DFT results

Task: estimate the DFT (PBEsol) result for W2GeSi3 (space group P4/mmm).
Answer: volume 13.7 Å³ per atom